Calculations on one impact of a neutral 25 eV H atom on reconstructed β-Si3N4(0001) without any termination (incident along the normal, on a line that passes 1.78 Å from N 0.8 Å below the top and 0.46 Å from Si 1.9 Å below the top, slab at 0 K, depths below the host's highest atom, negative above it) with r2SCAN molecular dynamics (remark: one trajectory, not a mean) yield an instantaneous slab kinetic energy (t = 0.1 fs) of 0.00 eV, an instantaneous slab kinetic energy (t = 1 fs) of 0.00 eV, an instantaneous slab kinetic energy (t = 1.9 fs) of 0.00 eV, an instantaneous slab kinetic energy (t = 2.9 fs) of 0.00 eV, an instantaneous slab kinetic energy (t = 3.8 fs) of 0.03 eV and an instantaneous slab kinetic energy (t = 4.4 fs) of 0.28 eV.

Calculations on one impact of a neutral 25 eV Ar atom on fluorinated monoclinic HfO2(-111) surface with 18.3 F atoms per nm² (incident at 55° from the normal, on a line that passes 1.61 Å from F 1.2 Å above the top and 1.79 Å from F 0.3 Å above the top, slab at 0 K, depths below the host's highest atom, negative above it) with r2SCAN molecular dynamics (remark: one trajectory, not a mean) yield an instantaneous slab kinetic energy (t = 36.9 fs) of 0.89 eV, an instantaneous slab kinetic energy (t = 43.4 fs) of 3.07 eV, an instantaneous slab kinetic energy (t = 53.5 fs) of 7.34 eV, an instantaneous slab kinetic energy (t = 83.9 fs) of 9.14 eV, an instantaneous slab kinetic energy (t = 113.8 fs) of 8.01 eV and an instantaneous slab kinetic energy (t = 137.8 fs) of 8.86 eV.